{"compound": "amorphous InGaZnO4", "system": "O atom (bonded to 2 In and 2 Ga; to 1 In and 2 Ga without the defect; 3.42 Å from the defect) at interstitial H (charge -1; as a hydroxyl; nearest metals Ga at 2.4 Å, In at 2.6 Å, Ga at 2.7 Å, Zn at 2.8 Å and In at 3.3 Å)", "method": "LAK on r²SCAN geometries", "remark": "such values missed their lab check; a learned potential made the glass; it may ionize in a larger cell; metals trap two of the electrons, and in HSE06 such forms are almost never as stable as charge +1", "C_Q(¹⁷O) [MHz]": -3.72}